Calculated properties

crystal  method  remark  result
Pt(111)/1L-WS2 contact  r2SCAN+rVV10 with HSE06 band edges  this method failed a lab check: a barrier's change between two contacts, against spectra  barrier height ΦBn 1.063 eV; barrier height ΦBp 1.003 eV
Cu(111) on BaWO4(101) (scheelite structure)  r2SCAN+rVV10 with HSE06 band edges  -  barrier height ΦBn 3.08 eV
hexagonal TaSi2(10-10) deposited on monoclinic In2Ge2O7(010)  r2SCAN+rVV10 with HSE06 band edges  this method failed a lab check: a barrier's change between two metals on one substrate  barrier height ΦBn 0.02 eV; barrier height ΦBp 3.86 eV
monolayer phosphorene on Ir(111)  r2SCAN+rVV10 with HSE06 band edges  the sheet didn't stay whole; this method failed a lab check: a barrier's change between two contacts, against spectra  barrier height ΦBn 0.372 eV; barrier height ΦBp 1.145 eV